Calculated properties

Hg2Sn3S8 [C2/m] was studied in r2SCAN+rVV10 shifted to the HSE06 gap, where its refractive index in the long-wavelength limit equals 2.76, its high-frequency dielectric constant equals 7.64, its index of refraction n for 589 nm light equals 3.09, its birefringence in the long-wavelength limit equals 0.231, its birefringence Δn at 589 nm equals 0.296 and its lowest photon energy with direct absorption coefficient α_dir ≥ 1 μm⁻¹ equals 1.85 eV.
Within r2SCAN, Pt2ZnIn intermetallic [P4/mmm] is found to have a distance between the nearest platinum and zinc atoms of 2.67 Å and a distance between the nearest platinum and indium atoms of 2.86 Å.